First-principles data

| Crystal | Space group | Case | expt. | Functional | Computed energy gap [eV] |
|---|---|---|---|---|---|
| Zn₂STe | P3m1 | biaxially strained by -2.25% in the (112̄0) plane | unstrained ZnS0.5Te0.5 (alloy): band gap = 2.36 eV | GW (G₀W₀@PBE) | 1.08 |